Computed values

At the PBE0-D3(BJ) on r2SCAN+rVV10 geometries level, one Ar atom in glassy HfSiO$_4$ (at one supercell's bottleneck, ringed by 3 Hf, 4 Si and 7 O atoms and centred 1.96 Å from the nearest atom of the empty host, with a closest Ar–O contact of 2.47 Å) (remark: not checked against measurements; a learned potential made the glass; bonds of the glass change) shows an overall permeation barrier along the optimal minimum-energy path (MEP) through the glass, referenced to the isolated gas species of 2.11 eV and an activation energy for diffusion, from the most stable site to the top of the easiest path through the glass of 2.02 eV.
According to r2SCAN on r2SCAN+rVV10 geometries, one He atom in SiBCN (amorphous, 8 at% H, model formula Si$_{28}$B$_{24}$N$_{54}$C$_8$H$_{10}$) (at the bottleneck in one glass model, encircled by 4 Si, 5 B and 9 N atoms, centred 1.82 Å from the closest atom of the undistorted host, tightest contact 1.91 Å from guest He to host H) (remark: not checked against measurements; the glass is a bond-switching model) has an overall permeation barrier along the optimal minimum-energy path (MEP) through the glass, referenced to the isolated gas species of 0.15 eV and an activation energy for diffusion, from the most stable site to the top of the easiest path through the glass of 0.15 eV.
According to r2SCAN+rVV10, one He atom in glassy ZrSiO$_4$ (remark: this method missed its lab check on average over such films; a learned potential made the glass) has a median permeation barrier over 5 cells (highest point on the lowest-barrier path through the glass, relative to the free gas) of 0.69 eV, a permeation barrier height ΔE‡ + ΔZPE (highest point of the easiest path through the glass minus the free gas, median of 5 cells) of 0.76 eV, a median percolation barrier for diffusion through 5 glass cells, each measured from its deepest site of 0.69 eV and a median ZPE-corrected diffusion barrier over 5 cells, from the most stable site to the highest point of the easiest path through the amorphous network of 0.73 eV.
At the PBE0-D3(BJ) on r2SCAN+rVV10 geometries level, one CO2 molecule in amorphous SiO2 of low density (remark: not checked against measurements; the glass is a bond-switching model; in some cells what the saddle joins is unconfirmed, or a lower path may be missing, or the top is approximate, as no saddle converged, or one of the path's saddles is unconfirmed, so the barrier may be too low) shows a median permeation barrier over 5 cells (highest point on the lowest-barrier path through the glass, relative to the free gas) of -0.21 eV and a median percolation barrier for diffusion through 5 glass cells, each measured from its deepest site of 0.21 eV.
According to r2SCAN+rVV10, one He atom in organosilicate glass (SiCOH) with one methyl group to three Si (modelled as Si30C10O55H30) (at one cell's bottleneck, in a ring of 13 Si and 13 O atoms, centred 1.6 Å from the nearest atom of the undisturbed glass, closest contact He to H 2.15 Å) (remark: not checked against measurements; the glass is a bond-switching model) has an overall permeation barrier along the optimal minimum-energy path (MEP) through the glass, referenced to the isolated gas species of 0.17 eV, an activation energy for diffusion, from the most stable site to the top of the easiest path through the glass of 0.20 eV and a ZPE correction to the permeation barrier of 0.03 eV.
At the r2SCAN on r2SCAN+rVV10 geometries level, one NH3 molecule in fluorinated silicate glass (SiOF) containing 7 at.% F (Si$_{36}$F$_8$O$_{68}$ cell) (diffusion bottleneck in a single cell, its center 2.26 Å from the closest atom of the guest-free glass, closest contact d(H–O) = 2.19 Å) (remark: not checked against measurements; the glass is a bond-switching model; a lower path may be missing) shows an overall permeation barrier along the optimal minimum-energy path (MEP) through the glass, referenced to the isolated gas species of 0.43 eV and an activation energy for diffusion, from the most stable site to the top of the easiest path through the glass of 0.72 eV.
At the PBE0-D3(BJ) on r2SCAN+rVV10 geometries level, one Xe atom in SiOCN (amorphous, 11 at% H, model formula Si$_{40}$O$_{40}$N$_{18}$C$_{10}$H$_{14}$) (at the bottleneck in one glass model, encircled by 9 Si, 6 N and 3 O atoms, centred 1.75 Å from the closest atom of the undistorted host, tightest contact 2.48 Å from guest Xe to host H) (remark: not checked against measurements; the glass is a bond-switching model) shows an overall permeation barrier along the optimal minimum-energy path (MEP) through the glass, referenced to the isolated gas species of 2.13 eV and an activation energy for diffusion, from the most stable site to the top of the easiest path through the glass of 2.56 eV.
According to r2SCAN on r2SCAN+rVV10 geometries, one He atom in amorphous GeS2 (at one cell's bottleneck, centred 2.49 Å from the nearest atom of the undisturbed glass, closest contact He to S 2.69 Å) (remark: not checked against measurements; a learned potential made the glass) has an overall permeation barrier along the optimal minimum-energy path (MEP) through the glass, referenced to the isolated gas species of 0.30 eV and an activation energy for diffusion, from the most stable site to the top of the easiest path through the glass of 0.29 eV.